{"compound": "wurtzite AgBr", "space_group": "P63mc", "method": "the relaxation of a second structure type (r2SCAN)", "DFT energy gap change upon transition to the B1 (rock-salt) phase [eV]": -0.27, "ΔV/V for the transformation to the NaCl-type structure [%]": -20.5}